DFT results

reaction Ir(EtCp)(chd)* → Ir(chd)* + (EtCp)* on Ir(111) precovered with 1.2 (EtCp) per nm², 1.61 nm² cell, chd: 1,3-cyclohexadiene by rev-vdW-DF2 (remark: DFT didn't follow the whole path; the saddle is mainly another motion than the bond's breaking) => Ir-C distance in the transition state (breaking bond) 2.12 Å, magnitude of the transition state's imaginary frequency (rigid slab) 36 cm-1, net Bader charge on the adsorbate in the transition state -0.11 e, zero-point correction to the forward barrier -0.11 eV